DFT results

| Compound | Case | Functional | Remark | Surface-normal component of the infrared intensity per cell [km/mol] |
|---|---|---|---|---|
| β-Si$_3$N$_4$(10$\bar{1}$0) covered with NH$_2$ (4.5 nm⁻²) and NH (4.5 nm⁻²) | band of the rock of CH3 bonded to N (the highest in wavenumber of 3 such; 3 modes per cell) at the reacting site after the step N-H* + Hf(NMe2)4 → N-Hf(NMe2)3* + HNMe2, 1.3 nm² supercell | rev-vdW-DF2 | not checked against measurements; the product may have lower forms | 23 |